First-principles data

FePt7Cu4 in C2/m, #12; r2SCAN; nearest-neighbour bond length d(Fe–Pt) 2.61 Å; shortest Cu–Cu distance 2.64 Å; nearest-neighbour bond length d(Pt–Cu) 2.64 Å